compound  symmetry  system  functional  electron work function [eV]  experimental value
Cr2N (dichromium nitride)  P21/c, #14  (1 1 0) surface plane  r2SCAN  4.4  Cr2N (P-31m): work function 3.45 eV (film, 298 K, ion-plasma coating on steel, glow-discharge cleaned, contact potential difference)
BaGe3  P63/mmc, #194  (0001) surface plane  r2SCAN  3.2  -